{"formula": "NbO4Ru", "sg": "P-421m", "xc": "SCAN+rVV10", "DOS near EF (about ±0.4 eV) [states/eV per atom]": 0.351}